Computed values

reaction CN* → C* + N* on Al/Cu-terminated θ-CuAl2(101); r²SCAN+rVV10//rev-vdW-DF2 (remark: the same calculation in rev-vdW-DF2 missed its lab check; the saddle has no imaginary mode on a rigid slab; the surface itself rearranges); Ea from the adsorbed reactant 1.76 eV
SiCl₄* dissociation into SiCl₃* and Cl* on Si-terminated NbSi₂(101̄2) with 6.5 preadsorbed Br atoms per nm², supercell area of 1.53 nm²; r²SCAN+rVV10//rev-vdW-DF2 (remark: the same calculation in rev-vdW-DF2 missed its lab check on clean surfaces' barriers; the surface itself rearranges; the layer rearranges into a higher form than its reference, and a lower one may exist; DFT didn't follow the whole path); Ea from the adsorbed reactant 3.13 eV; saddle-point energy with respect to the gaseous reactant 2.74 eV; difference in gas-referenced transition-state energy between the covered and clean surfaces (covered − clean) 2.62 eV
reaction Ir(MeCp)(cod)* → Ir(cod)* + (MeCp)* on Ir(211) precovered with 1.1 (MeCp) per nm², 1.82 nm² cell, cod: 1,5-cyclooctadiene; r²SCAN+rVV10//rev-vdW-DF2 (remark: the same calculation in rev-vdW-DF2 missed its lab check on clean surfaces' barriers; an adsorbate's ring lies on the surface, and has nearly left its metal); Ea from the adsorbed reactant 0.07 eV
reaction Mo(PhEt)2* → Mo(cyclo[C(CHCH3)CHCHCHCHCH])(PhEt)* + H* on Mo(321) precovered with 7.8 O per nm², 1.67 nm² cell, PhEt: ethylbenzene; optB88-vdW//rev-vdW-DF2 (remark: the same calculation in rev-vdW-DF2 missed its lab check on clean surfaces' barriers; a pose with a barely broken bond is lower; an adsorbate's ring lies on the surface, and has nearly left its metal; an adsorbed state may be short-lived); Ea from the adsorbed reactant 0.59 eV
decomposition of surface-bound CH₂CH to surface-bound C₂H₂ and H on Si-terminated ZrSi₂(021) (c < a < b); RPBE//rev-vdW-DF2; Ea from the adsorbed reactant 1.01 eV
reaction Ru(Me-amd)2(CO)2* → Ru(CH3NC(CH3)NCH2)(Me-amd)(CO)2* + H* on Ru(10-15) precovered with 5.9 NH per nm², 1.69 nm² cell, Me-amd: N,N'-dimethylacetamidinate; RPBE//rev-vdW-DF2 (remark: the layer rearranges into a higher form than its reference, and a lower one may exist; the search may have missed a lower arrangement of the layer; the reactant is unbound in this method, so this means little); Ea from the adsorbed reactant 0.65 eV
the reaction HfCp2Cl2* → HfCpCl2* + (Cp)* on Hf/N-terminated HfN(100); RPBE//rev-vdW-DF2 (remark: DFT didn't follow the whole path); Ea from the adsorbed reactant 1.12 eV; saddle-point energy with respect to the gaseous reactant 0.52 eV
*SiCl₃I → *SiCl₃ + *I on Mo₅Si₃(110) (Si-terminated); optB88-vdW//rev-vdW-DF2 (remark: the same calculation in rev-vdW-DF2 missed its lab check); Ea from the adsorbed reactant 0.19 eV; saddle-point energy with respect to the gaseous reactant -0.50 eV
HfSi(210) surface reaction C₂H₂* → CHC* + H* (Si-terminated slab, cell edges b < c < a); r²SCAN+rVV10//rev-vdW-DF2 (remark: the same calculation in rev-vdW-DF2 missed its lab check; the barrier may be too low, as DFT didn't follow the whole path); Ea from the adsorbed reactant 1.44 eV; saddle-point energy with respect to the gaseous reactant -1.13 eV
*NH₃ → *NH₂ + *H on Ni₂Al₃(101̄1) (Al-terminated); RPBE//rev-vdW-DF2; Ea from the adsorbed reactant 0.88 eV; saddle-point energy with respect to the gaseous reactant 0.11 eV
decomposition of chemisorbed or physisorbed CH₃CH(CH₃)N to surface-bound CH₃CH(CH₂)N and H on Co/Si-terminated CoSi₂(110); rev-vdW-DF2 (remark: this method missed its lab check); Ea from the adsorbed reactant 1.16 eV
reaction NiCp(NO)* → Ni(cyclo[CCHCHCHCH])(NO)* + H* on Ni/Si-terminated NiSi(111) precovered with 5.2 CH3 per nm², supercell area of 1.16 nm²; r²SCAN+rVV10//rev-vdW-DF2 (remark: the same calculation in rev-vdW-DF2 missed its lab check on clean surfaces' barriers; the layer rearranges into a higher form than its reference, and a lower one may exist; an adsorbed state may be short-lived; the barrier may be too high, as the path starts above the reactants' lowest state); Ea from the adsorbed reactant 1.85 eV
reaction Al(CH3CH(CH2)CH3)2* → Al(CH3CH(CH2)CH3)* + CH3CH(CH2)CH3* on Al/Cu-terminated η2-CuAl(001) (axes b < c < a); RPBE//rev-vdW-DF2; Ea from the adsorbed reactant 0.18 eV
elementary step Ni(CH₂CHCH₂)₂* → Ni(CH₂CHCH₂)(CH₂CHCH)* + H* on the H-precovered (7.8 per nm²) Si-terminated NiSi₂(111) surface, supercell area of 1.15 nm²; optB88-vdW//rev-vdW-DF2 (remark: the same calculation in rev-vdW-DF2 missed its lab check on clean surfaces' barriers; the layer rearranges into a higher form than its reference, and a lower one may exist; the barrier may be too high, as the path starts above the reactants' lowest state); Ea from the adsorbed reactant 1.91 eV
reaction Ti(NH3)Cp2* → Ti(NH2)Cp2* + H* on N/Ti-terminated TiN(100); r²SCAN+rVV10//rev-vdW-DF2 (remark: the same calculation in rev-vdW-DF2 missed its lab check; the barrier may be far too high, as the path may not begin at the reactant's lowest pose); Ea from the adsorbed reactant 0.79 eV
reaction Ni(CH2CHCH2)(Cp)* → Ni(CH2CHCH)(Cp)* + H* on Ni-terminated δ-Ni2Si(100) (axes b < a < c) precovered with 13.4 Si per nm², supercell area of 1.05 nm²; RPBE//rev-vdW-DF2 (remark: the surface itself rearranges); Ea from the adsorbed reactant 1.60 eV; saddle-point energy with respect to the gaseous reactant 0.62 eV
the reaction N(CH3)3* → CH3N(CH2)CH3* + H* on Al-terminated NiAl(100); r²SCAN+rVV10//rev-vdW-DF2 (remark: the same calculation in rev-vdW-DF2 missed its lab check); Ea from the adsorbed reactant 1.12 eV; saddle-point energy with respect to the gaseous reactant -0.16 eV
SiBr₄(ads) → SiBr₃(ads) + Br(ads) on tetragonal MoSi₂(110) (Mo/Si termination); RPBE//rev-vdW-DF2 (remark: the barrier may be too low, as DFT didn't follow the whole path); Ea from the adsorbed reactant 0.30 eV; saddle-point energy with respect to the gaseous reactant -0.65 eV
the reaction Rh(CO)* → Rh* + CO* on Rh(100); RPBE//rev-vdW-DF2; Ea from the adsorbed reactant 0.12 eV
the reaction Pt(CH3)(CO)* → Pt(CO)* + CH3* on Pt(111); optB88-vdW//rev-vdW-DF2 (remark: the same calculation in rev-vdW-DF2 missed its lab check); Ea from the adsorbed reactant 0.48 eV
dissociation of adsorbed Si₃H₈ into SiH₃SiH₂SiH₂* and H* on the Ru/Si-terminated (110) surface of CsCl-type RuSi at an extra Si precoverage of 14.4 nm⁻², supercell area of 0.97 nm²; optB88-vdW//rev-vdW-DF2 (remark: the same calculation in rev-vdW-DF2 missed its lab check on clean surfaces' barriers); Ea from the adsorbed reactant 0.77 eV; saddle-point energy with respect to the gaseous reactant 0.12 eV
the reaction Al(EtCp)(CH3)2* → Al(EtCp)(CH3)* + CH3* on Al/Ir-terminated IrAl(110); optB88-vdW//rev-vdW-DF2 (remark: the same calculation in rev-vdW-DF2 missed its lab check; an adsorbate's ring lies on the surface, and has nearly left its metal); Ea from the adsorbed reactant 0.36 eV
reaction Si2H6* → SiH3SiH2* + H* on Si-terminated C54-TiSi2(111) precovered with 3.9 (Cp) per nm², supercell area of 1.82 nm²; rev-vdW-DF2 (remark: this method missed its lab check on clean surfaces' barriers; the layer has a lower arrangement that the search missed; the saddle has no imaginary mode on a rigid slab; getting through the layer probably has a higher barrier); Ea from the adsorbed reactant 0.73 eV; saddle-point energy with respect to the gaseous reactant 0.39 eV
reaction (MeCp)* → cyclo[C(CH2)CHCHCHCH]* + H* on Al-terminated D023-ZrAl3(110); RPBE//rev-vdW-DF2; Ea from the adsorbed reactant 1.47 eV